{"compound": "crystalline Ir₃Ta gate on a-HfSiO₄, interfacial oxygen 7 nm⁻²", "method": "r2SCAN with HSE06 band edges", "remark": "a learned potential made the glass; doubtful", "hole barrier [eV]": 3.315}